Calculated properties

cubic SrTiO3 [Pm-3m], Y_Sr, in the growth that favours it most, with chemical potentials relative to the elements of -2.81 eV for Y and -2.26 eV for Sr | r2SCAN with HSE06 band edges + a hydrogenic model with r2SCAN's band mass (remark: not checked against measurements) | formation energy with Fermi level at valence band top (charge 0) 0.26 eV
wurtzite GaN [P6_3mc], Ce_Ga, in the growth that favours it most, with chemical potentials relative to the elements of -2.37 eV for Ce and -0.27 eV for Ga | r2SCAN with HSE06 band edges (remark: not checked against measurements) | formation energy with Fermi level at valence band top (charge +1) 0.12 eV | formation energy with Fermi level at valence band top (charge 0) 2.41 eV | formation energy with Fermi level at valence band top (charge -1) 6.47 eV | formation energy with Fermi level in mid gap 1.73 eV
ferroelectric LiTaO3, Zr_Li, in the growth that favours it most, with chemical potentials relative to the elements of -2.44 eV for Zr and -1.49 eV for Li | r2SCAN with HSE06 band edges (remark: not checked against measurements) | formation energy with Fermi level at valence band top (charge +3) -11.71 eV | formation energy with Fermi level at valence band top (charge +1) -2.13 eV | formation energy with Fermi level in mid gap -3.55 eV
Ta3N5 [Cmcm], Ru on Ta's site, on the 8f site with 6 N neighbours at a mean 2.09 Å, with chemical potentials relative to the elements of 0 eV for Ru and -1.68 eV for Ta | r2SCAN with HSE06 band edges (remark: not checked against measurements) | formation energy with Fermi level at valence band top (charge +3) 2.23 eV | formation energy with Fermi level at valence band top (charge +2) 2.99 eV | formation energy with Fermi level at valence band top (charge +1) 3.56 eV | formation energy with Fermi level at valence band top (charge 0) 4.35 eV | formation energy with Fermi level at valence band top (charge -1) 5.76 eV | formation energy with Fermi level at valence band top (charge -2) 7.33 eV
cubic InAs [F-43m], B_i, in the growth that favours it most, with chemical potentials relative to the elements of -0.12 eV for B | r2SCAN+rVV10 with HSE06 band edges + a hydrogenic model with r2SCAN's band mass (remark: a lower state may be missing; not checked against measurements) | formation energy with Fermi level at valence band top (charge 0) 3.65 eV
cubic diamond (C), Be_C, in the growth that favours it most, with chemical potentials relative to the elements of -0.48 eV for Be and 0.12 eV for C | r2SCAN with HSE06 band edges (remark: an unsure finite-size correction; not checked against measurements) | formation energy with Fermi level at valence band top (charge -2) 9.58 eV | formation energy with Fermi level in mid gap 4.29 eV
ZnInGaO4 [R3m], Sn_Ga, in the growth that favours it most, with chemical potentials relative to the elements of 0 eV for Sn and -1.2 eV for Ga | r2SCAN with HSE06 band edges + a hydrogenic model with r2SCAN's band mass (remark: not checked against measurements) | formation energy with Fermi level at valence band top (charge 0) 0.79 eV
B20 RuSi, Mo_i, in the growth that favours it most, with chemical potentials relative to the elements of -0.06 eV for Mo | r2SCAN with HSE06 band edges (remark: an unsure finite-size correction; a lower state may be missing; the defect may not keep this charge in a larger cell; not checked against measurements) | formation energy with Fermi level at valence band top (charge +4) 6.33 eV
HfSiO4 [I4_1/amd], H_i, in the growth that favours it most, with chemical potentials relative to the elements of -0.71 eV for H | r2SCAN with HSE06 band edges (remark: a lower state may be missing; not checked against measurements) | formation energy with Fermi level at valence band top (charge +1) -1.87 eV | formation energy with Fermi level at valence band top (charge -1) 7.36 eV | formation energy with Fermi level in mid gap 1.75 eV
rutile SnO2, C_i, in the growth that favours it most, with chemical potentials relative to the elements of 0 eV for C | r2SCAN with HSE06 band edges + a hydrogenic model with r2SCAN's band mass (remark: a lower state may be missing; not checked against measurements) | formation energy with Fermi level at valence band top (charge +1) 2.50 eV | formation energy with Fermi level at valence band top (charge 0) 5.32 eV
wurtzite InN [P6_3mc], As_i, with chemical potentials relative to the elements of -0.78 eV for As | r2SCAN with HSE06 band edges + a hydrogenic model with r2SCAN's band mass (remark: an unsure finite-size correction; a lower state may be missing; not checked against measurements) | formation energy with Fermi level at valence band top (charge +2) 2.73 eV | formation energy with Fermi level at valence band top (charge +1) 3.38 eV | formation energy with Fermi level at valence band top (charge 0) 4.05 eV
2H-MoSe2, Ni_i, in the growth that favours it most, with chemical potentials relative to the elements of 0 eV for Ni | r2SCAN+rVV10 with HSE06 band edges (remark: a lower state may be missing; the defect may not keep this charge in a larger cell; not checked against measurements) | formation energy with Fermi level at valence band top (charge +2) 1.00 eV
cristobalite-like GeSe2 [I-42d], As on Ge's site, in the growth that favours it most, with chemical potentials relative to the elements of -0.34 eV for As and -0.9 eV for Ge | r2SCAN+rVV10 with HSE06 band edges (remark: not checked against measurements) | formation energy with Fermi level at valence band top (charge +1) -0.07 eV | formation energy with Fermi level at valence band top (charge 0) 0.97 eV | formation energy with Fermi level at valence band top (charge -1) 2.11 eV | formation energy with Fermi level in mid gap 0.92 eV
trigonal Te [P3_121], Ti_i, in the growth that favours it most, with chemical potentials relative to the elements of -2.5 eV for Ti | r2SCAN+rVV10 with HSE06 band edges (remark: an unsure finite-size correction; a lower state may be missing; not checked against measurements) | formation energy with Fermi level at valence band top (charge +3) 1.56 eV | formation energy with Fermi level at valence band top (charge +2) 1.61 eV | formation energy with Fermi level at valence band top (charge +1) 1.89 eV | formation energy with Fermi level in mid gap 2.20 eV
m-ZrO2, Pt_Zr, in the growth that favours it most, with chemical potentials relative to the elements of 0 eV for Pt and -9.04 eV for Zr | r2SCAN with HSE06 band edges (remark: not checked against measurements) | formation energy with Fermi level at valence band top (charge +2) 0.02 eV | formation energy with Fermi level at valence band top (charge +1) 0.42 eV | formation energy with Fermi level at valence band top (charge 0) 1.46 eV | formation energy with Fermi level at valence band top (charge -1) 4.84 eV | formation energy with Fermi level at valence band top (charge -2) 7.33 eV | formation energy with Fermi level at valence band top (charge -3) 12.24 eV
2H-MoS2 [P63/mmc], Ni on Mo's site, in the growth that favours it most, with chemical potentials relative to the elements of -0.71 eV for Ni and -2.27 eV for Mo | r2SCAN+rVV10 with HSE06 band edges (remark: a lower state may be missing; not checked against measurements) | formation energy with Fermi level at valence band top (charge -1) 3.75 eV | formation energy with Fermi level at valence band top (charge -2) 5.00 eV | formation energy with Fermi level in mid gap 3.02 eV
Dy2O3 [Ia-3], As_O, in the growth that favours it most, with chemical potentials relative to the elements of 0 eV for As and -3.94 eV for O | r2SCAN with HSE06 band edges (remark: the guest's 4f shell is frozen; not checked against measurements) | formation energy with Fermi level at valence band top (charge +2) -1.27 eV | formation energy with Fermi level at valence band top (charge +1) 0.57 eV | formation energy with Fermi level at valence band top (charge 0) 4.00 eV | formation energy with Fermi level at valence band top (charge -1) 7.40 eV | formation energy with Fermi level in mid gap 3.30 eV
WO3 [P2_1/c], Al_W, in the growth that favours it most, with chemical potentials relative to the elements of -6.62 eV for Al and -5.96 eV for W | r2SCAN with HSE06 band edges (remark: not checked against measurements) | formation energy with Fermi level at valence band top (charge +2) 1.64 eV | formation energy with Fermi level at valence band top (charge +1) 2.86 eV | formation energy with Fermi level at valence band top (charge 0) 4.12 eV | formation energy with Fermi level at valence band top (charge -3) 8.65 eV
wurtzite CdSe, Ru_i, in the growth that favours it most, with chemical potentials relative to the elements of 0 eV for Ru | r2SCAN+rVV10 with HSE06 band edges (remark: a lower state may be missing; not checked against measurements) | formation energy with Fermi level at valence band top (charge +2) 1.51 eV | formation energy with Fermi level at valence band top (charge +1) 2.39 eV | formation energy with Fermi level at valence band top (charge 0) 3.79 eV | formation energy with Fermi level at valence band top (charge -1) 6.35 eV | formation energy with Fermi level in mid gap 3.09 eV
4H-SiC, Cr_C, on the 2a site with 4 Si neighbours at a mean 1.89 Å, in the growth that favours it most, with chemical potentials relative to the elements of -0.15 eV for Cr and -0.27 eV for C | r2SCAN with HSE06 band edges (remark: not checked against measurements) | formation energy with Fermi level at valence band top (charge +2) 3.91 eV | formation energy with Fermi level at valence band top (charge +1) 4.63 eV | formation energy with Fermi level at valence band top (charge 0) 6.77 eV | formation energy with Fermi level at valence band top (charge -1) 9.66 eV | formation energy with Fermi level at valence band top (charge -2) 13.05 eV | formation energy with Fermi level in mid gap 6.20 eV
rhombohedral Bi2Te3 [R-3m], interstitial B, in the growth that favours it most, with chemical potentials relative to the elements of 0 eV for B | r2SCAN+rVV10 with HSE06 band edges + a hydrogenic model with r2SCAN's band mass (remark: a lower state may be missing; not checked against measurements) | formation energy with Fermi level at valence band top (charge 0) 2.77 eV
h-BN, H_i, in the growth that favours it most, with chemical potentials relative to the elements of -0.71 eV for H | r2SCAN+rVV10 with HSE06 band edges (remark: not checked against measurements) | formation energy with Fermi level at valence band top (charge +1) -0.18 eV | formation energy with Fermi level at valence band top (charge 0) 3.27 eV | formation energy with Fermi level at valence band top (charge -1) 5.87 eV | formation energy with Fermi level in mid gap 2.58 eV
periclase (MgO), Ni_Mg, in the growth that favours it most, with chemical potentials relative to the elements of -1.44 eV for Ni and -4.85 eV for Mg | r2SCAN with HSE06 band edges (remark: not checked against measurements) | formation energy with Fermi level at valence band top (charge +2) -2.53 eV | formation energy with Fermi level at valence band top (charge +1) -1.42 eV | formation energy with Fermi level at valence band top (charge 0) 0.08 eV | formation energy with Fermi level at valence band top (charge -1) 5.72 eV
β-MoSi2, Na_i, in the growth that favours it most, with chemical potentials relative to the elements of 0 eV for Na | r2SCAN with HSE06 band edges (remark: an unsure finite-size correction; a lower state may be missing; not checked against measurements) | formation energy with Fermi level at valence band top (charge +1) 8.04 eV | formation energy with Fermi level at valence band top (charge 0) 8.28 eV | formation energy with Fermi level in mid gap 8.28 eV
zinc blende InSb, La_In, in the growth that favours it most, with chemical potentials relative to the elements of -2.61 eV for La and 0 eV for In | r2SCAN+rVV10 with HSE06 band edges (remark: an unsure finite-size correction; the defect may not keep this charge in a larger cell; not checked against measurements) | formation energy with Fermi level at valence band top (charge +1) 2.37 eV
In3AlAs4 [P-43m], Mg_i, an ordered alloy, in the growth that favours it most, with chemical potentials relative to the elements of -0.82 eV for Mg | r2SCAN+rVV10 with HSE06 band edges (remark: a lower state may be missing; not checked against measurements) | formation energy with Fermi level at valence band top (charge +2) -0.26 eV | formation energy with Fermi level in mid gap 0.77 eV
GaAl7N8 [Cm], Sn_Al, an ordered alloy, on the 4b site with 4 N neighbours at a mean 1.89 Å, in the growth that favours it most, with chemical potentials relative to the elements of 0 eV for Sn and -2.23 eV for Al | r2SCAN with HSE06 band edges (remark: not checked against measurements) | formation energy with Fermi level at valence band top (charge +1) -0.69 eV | formation energy with Fermi level at valence band top (charge -1) 8.26 eV | formation energy with Fermi level at valence band top (charge -2) 14.05 eV | formation energy with Fermi level in mid gap 1.92 eV
ZnTe [F-43m], Mg on Zn's site, in the growth that favours it most, with chemical potentials relative to the elements of -0.99 eV for Mg and 0 eV for Zn | r2SCAN+rVV10 with HSE06 band edges (remark: not checked against measurements) | formation energy with Fermi level at valence band top (charge 0) 0.15 eV | formation energy with Fermi level in mid gap 0.15 eV
cubic Sc2O3 [Ia-3], As_O, in the growth that favours it most, with chemical potentials relative to the elements of 0 eV for As and -4.31 eV for O | r2SCAN with HSE06 band edges (remark: an unsure finite-size correction; not checked against measurements) | formation energy with Fermi level at valence band top (charge +5) -7.58 eV | formation energy with Fermi level at valence band top (charge +4) -6.01 eV
wurtzite ZnO, Rh_Zn, in the growth that favours it most, with chemical potentials relative to the elements of 0 eV for Rh and -1.7 eV for Zn | r2SCAN with HSE06 band edges (remark: an unsure finite-size correction; not checked against measurements) | formation energy with Fermi level at valence band top (charge +3) -0.57 eV
zinc blende BP [F-43m], Fe_B, in the growth that favours it most, with chemical potentials relative to the elements of -0.23 eV for Fe and -0.3 eV for B | r2SCAN with HSE06 band edges (remark: not checked against measurements) | formation energy with Fermi level at valence band top (charge +1) 2.20 eV | formation energy with Fermi level at valence band top (charge 0) 3.05 eV | formation energy with Fermi level at valence band top (charge -1) 4.82 eV | formation energy with Fermi level at valence band top (charge -2) 7.42 eV | formation energy with Fermi level in mid gap 3.05 eV
anatase TiO2, As_O, in the growth that favours it most, with chemical potentials relative to the elements of 0 eV for As and -3.94 eV for O | r2SCAN with HSE06 band edges (remark: an unsure finite-size correction; not checked against measurements) | formation energy with Fermi level at valence band top (charge +7) -16.74 eV | formation energy with Fermi level in mid gap -4.03 eV